Calculated properties

We ran r2SCAN+rVV10 on zinc blende ZnO with Na on 4.17% of the cation sites and B on 4.17% of the cation sites (stress-free, one quasi-random Zn44Na2B2O48 cell) and found that its average Bader charge of Zn is 1.28 e, its average Bader charge of B is 2.42 e, its average Bader charge of Na is 0.85 e and its average Bader charge of O is -1.31 e. We ran r2SCAN on HSE06 geometries on Cu on B's site in BN [F-43m] (charge -1, spin 1/2, about Cs symmetry, nucleus: B with 4 N at 1.51 to 1.59 Å, 2.57 Å from the atom with the most spin, mean of 2 alike) (remark: in a test radical the isotropic part was over 25% off the all-electron value) and found that its isotropic component of the boron-11 hyperfine interaction is -3.70 MHz and its dipolar hyperfine coupling T of ¹¹B (A∥ = a_iso + 2T) is 0.97 MHz.